[HSE06 hybrid DFT] monoclinic HfO2 [P21/c], Lu on Hf's site next to Sr on Hf's site: binding energy (Lu_Hf^{-1} + Sr_Hf^{-2} → (Lu_Hf–Sr_Hf)^{-3}, energy released on pairing) = -0.37 eV